Simulation summary

NaCaSnSbO6 (R-3, rhombohedral) / r2SCAN / net spin moment 0.00 Bohr magnetons per atom
CuPaO3 (C2/m, monoclinic) / r2SCAN / net spin moment 0.00 Bohr magnetons per atom